Simulation summary

When Ca5Sc2O8 (space group No. 12) is calculated with PBE0, the computed band gap is 6.10 eV. We ran hybrid DFT (HSE06) on PtZrSbS4Br3 (space group No. 2) and found that its computed band gap is 1.92 eV.